DFT-r2SCAN gives MnZn$_{7}$ (Fm-3m, cubic) a magnetic moment per atom of 0.0 μ_B/atom.
DFT-r2SCAN gives Fe3NiPt4 (Pmma) a magnetic moment per atom of 1.5 μ_B/atom.
DFT-r2SCAN gives Sc$_{6}$IrSn$_{2}$ (P-62m, hexagonal) a magnetic moment per atom of 0.3 μ_B/atom.
DFT-r2SCAN predicts that Ni$_{3}$AuO (Pm-3m, cubic) has a magnetic moment per atom of 0.0 μ_B/atom.
r²SCAN+U+rVV10 gives C$_{2}$H$_{14}$F$_{4}$N$_{2}$O$_{2}$V (P-1, triclinic) a magnetic moment per atom of 0.0 μ_B/atom.
r²SCAN+U gives Sr$_{2}$YCu$_{2}$CrO$_{8}$ (P4/mmm, tetragonal) a magnetic moment per atom of 0.0 μ_B/atom.
r²SCAN+rVV10 gives C10H14CoN8O2 (P-1) a magnetic moment per atom of 0.0 μ_B/atom.
r²SCAN+rVV10 gives KGeVTe$_{3}$ (P2$_{1}$/m, monoclinic) a magnetic moment per atom of 0.3 μ_B/atom.
DFT-r2SCAN predicts that YCoRuGa$_{2}$ (I-4m2, tetragonal) has a magnetic moment per atom of 0.0 μ_B/atom.
r²SCAN+U predicts that CaBiCr$_{2}$O$_{8}$ (F222, orthorhombic) has a magnetic moment per atom of 0.1 μ_B/atom.
DFT-r2SCAN predicts that YCo$_{4}$P$_{2}$ (P4$_{2}$/mnm, tetragonal) has a magnetic moment per atom of 0.8 μ_B/atom.
r²SCAN+rVV10 predicts that C$_{4}$H$_{8}$Cl$_{2}$CuN$_{2}$O$_{4}$ (C2/c, monoclinic) has a magnetic moment per atom of 0.0 μ_B/atom.
r²SCAN+U gives ZnInTiF$_{6}$ (C2/c, monoclinic) a magnetic moment per atom of 0.1 μ_B/atom.
DFT-r2SCAN gives Pd8Se (P-62m) a magnetic moment per atom of 0.1 μ_B/atom.
DFT-r2SCAN gives Ba$_{2}$Cr$_{3}$As$_{2}$O$_{2}$ (I4/mmm, tetragonal) a magnetic moment per atom of 0.0 μ_B/atom.
DFT-r2SCAN gives Ti$_{2}$Mn$_{2}$Co$_{2}$GeSi (P-4m2, tetragonal) a magnetic moment per atom of 0.0 μ_B/atom.